r²SCAN+rVV10 gives vacancy-compensated B-doped Pca2₁ HfO2, B on 12.5% of cation sites and vacancies on 3.12% of O sites (fully relaxed, single Hf28B4O62 SQS) a mean Bader net atomic charge on boron of 2.42 e, a mean Bader net atomic charge on hafnium of 2.73 e and a mean Bader net atomic charge on oxygen of -1.39 e.